DFT results

We ran PBE on HfSnO4 [P-4m2, No. 115] (remark: doubtful: it includes the strain energy of another functional's geometry) and found that its formation energy is -2.42 eV/atom.
We ran MACE-MPA-0 (machine-learned potential) on La2Y2Al2O9 [P3m1, No. 156] and found that its formation energy is -3.09 eV/atom.
When InGaTe3 [P63/mmc] is calculated with PBEsol, the formation energy is -0.07 eV/atom.
When Nb2Si3C5 [R3m] is calculated with PBE, the formation energy is -0.02 eV/atom.
When NaV2O5 [Pmmn, No. 59] is calculated with PBEsol, the formation energy is -2.41 eV/atom.
When CaZrC4 [P-1, No. 2] is calculated with PBEsol, the formation energy is -0.02 eV/atom.
When Lu3TaO7 [Cmmm, No. 65] is calculated with MACE-MPA-0+D3(BJ) (machine-learned potential), the formation energy is -3.63 eV/atom.
We ran PBEsol on SnSi2O6 [C2, No. 5] (remark: doubtful: it includes the strain energy of another functional's geometry) and found that its formation energy is -2.36 eV/atom.
We ran vdW-DF-cx on WReS4 [P-3m1, No. 164] and found that its formation energy is -0.86 eV/atom.
When Ge2FeVO6 [C2/c, No. 15] is calculated with PBE+U, the formation energy is -2.04 eV/atom.
When SiTiN [Pmn21, No. 31] is calculated with PBEsol, the formation energy is -0.64 eV/atom.
When Tl2NCl [Pmn21, No. 31] is calculated with rev-vdW-DF2, the formation energy is 0.01 eV/atom.
We ran LDA on TaMoGeSi3 [P4mm, No. 99] and found that its formation energy is -0.45 eV/atom.
We ran PBE+D3(BJ) on NaGaSSe [P3m1] and found that its formation energy is -0.28 eV/atom.
We ran PET-OMat-S (machine-learned potential) on WAl12 [Im-3, No. 204] and found that its formation energy is -0.09 eV/atom.
We ran r2SCAN on CuSbTe2 [R-3m] (remark: doubtful: it includes the strain energy of another functional's geometry) and found that its formation energy is 0.00 eV/atom.
We ran SevenNet-l3i5 (machine-learned potential) on K2Sn2CS [P3m1, No. 156] and found that its formation energy is 0.03 eV/atom.
We ran WC on CoZn [P6/mmm, No. 191] (magnetic ordering: ferromagnetic) (remark: doubtful: it includes the strain energy of another functional's geometry) and found that its formation energy is 0.12 eV/atom.
We ran PET-OMat-S (machine-learned potential) on Sc2YGaN4 [Pmmm, No. 47] and found that its formation energy is -1.37 eV/atom.
We ran PBEsol on La2MnFeO6 [Fm-3m, No. 225] (remark: doubtful: it includes the strain energy of another functional's geometry) and found that its formation energy is -2.61 eV/atom.
When SnGeSSe [Pmc21, No. 26] is calculated with MACE-MPA-0 (machine-learned potential) (remark: doubtful: it includes the strain energy of another functional's geometry), the formation energy is -0.32 eV/atom.
We ran PET-OMAD-S (machine-learned potential) on Ca6PBiCl6 [P4/mmm] and found that its formation energy is -1.93 eV/atom.
We ran SCAN on MgCuO2 [I41/amd, No. 141] (remark: doubtful: it includes the strain energy of another functional's geometry) and found that its formation energy is -1.86 eV/atom.
When CdHgZn2S4 [P3m1, No. 156] (P3m1 chemical order, 30% hetero-pairs) is calculated with PBEsol, the formation energy is -0.58 eV/atom.
We ran LDA on Mo6PbS8 [R-3] and found that its formation energy is -0.93 eV/atom.
When Ga5Al3Se8 [P3m1, No. 156] is calculated with r2SCAN+D3(BJ), the formation energy is -0.74 eV/atom.
When Bi2Sb2Se3Te3 [C2/m, No. 12] is calculated with PBEsol, the formation energy is -0.23 eV/atom.
We ran PBE on Co3PtNiSi5 [P4mm] and found that its formation energy is -0.32 eV/atom.
We ran vdW-DF-cx on NbVAsP [Imm2, No. 44] (remark: doubtful: it includes the strain energy of another functional's geometry) and found that its formation energy is -0.71 eV/atom.
When LiVTe2 [R-3m, No. 166] is calculated with PW91 (remark: doubtful: it includes the strain energy of another functional's geometry), the formation energy is -0.54 eV/atom.
We ran LDA on CsCl-type RuSi [Pm-3m] and found that its formation energy is -0.70 eV/atom. In the lab, RuSi (phase not stated) shows a formation enthalpy of -67 kJ/mol (298 K).
When PbTiO3 [Imma, No. 74] is calculated with LDA (remark: doubtful: it includes the strain energy of another functional's geometry), the formation energy is -2.60 eV/atom. In experiments on PbTiO3 (P4mm), the formation enthalpy is -1195 kJ/mol (298 K).